Computed values

1. ordered In0.75Al0.25P [No. 215]: HSEsol low-frequency dielectric constant 11.2
2. Mn5Ga6 [No. 12]: DFT-r2SCAN largest atom-resolved magnetic moment 3.54 Bohr magnetons, spontaneous magnetization 0.00 T, unsigned degree of spin polarisation at EF 0.00 %
3. CuMgS3 [No. 15]: r2SCAN with the gap of HSE06, with independent particles imaginary refractive index k of the film at 365 nm 0.78, film RI at 365 nm 2.66
4. Sr3Ga2O6 [Pbcn], temperature: 300: Boltzmann equation in PBEsol PBEsol-BTE average phonon linewidth normalized by frequency at 300 K 8.16 %
5. chalcopyrite BeSiAs2: HSE06+D3 ΔHf -0.28 eV per atom
6. In7Te10 [No. 155]: DFT-HSE06 theoretical minimum vertical gap between the valence and conduction bands 1.73 eV
7. CaPdIn [Pnma]: isotropic Eliashberg theory in r2SCAN Tc from the isotropic Eliashberg equations using r2SCAN with any SOC correction applied 0.0 K
8. ordered Cs0.5Na0.5Cd [No. 160]: phonons alone in r2SCAN, at 300 K r2SCAN electron mean free path at 300 K, including any spin-orbit correction 5.7 nm, ρph(300 K) from r2SCAN with any SOC correction 39.35 μΩ cm
9. Pb2PtO6 [Pnnm], temperature: 300: DFT-HSE06 largest principal value of the lattice thermal conductivity tensor at 300 K (HSE06, phonon BTE) 21.41 W m-1 K-1, isotopically pure mean κL at 300 K (HSE06, BTE) 14.66 W m-1 K-1, proportion of heat-carrying phonon scattering due to 4-phonon interactions at 300 K (Peierls-Boltzmann equation, HSE06 hybrid functional) 5.0 %, phonon MFP at 50% of cumulative κL at 300 K from the HSE06 Boltzmann transport equation 117.3 nm, lattice thermal conductivity along the a axis at 300 K from the Boltzmann transport equation with HSE06 8.80 W m-1 K-1, b-axis lattice thermal conductivity at 300 K (HSE06, phonon BTE) 21.41 W m-1 K-1
10. corundum (Al2O3): DFT-r2SCAN high-frequency dielectric constant ε∞ 3.06, min ω_opt(Γ) 306 cm⁻¹, highest optical phonon frequency for q → 0 including the nonanalytic term 906 cm⁻¹; vs experiment: electronic permittivity = 3.1 (single crystal, 300 K)
11. Cu2TiAl [No. 225]: DFT-r2SCAN ρ(300 K) for 8 nm × 8 nm wire (r2SCAN, SOC-corrected where applicable) 25.0 μΩ cm, Drude relaxation time at 300 K (r2SCAN, with any spin-orbit correction) 13.4 fs, phonon-limited electrical resistivity at 77 K from the Ziman formula 2.42 μΩ cm, ωp (r2SCAN + SOC correction, if any) 4.85 eV, (1/ρ)(dρ/dT) of the phonon-limited resistivity at 300 K in r2SCAN with any SOC correction 0.366 % per K, resistivity anisotropy ρ_max/ρ_min (r2SCAN, with any spin-orbit correction) 1.00
12. Mg4In3 [No. 71], (110) facet: DFT-r2SCAN workfunction 3.78 eV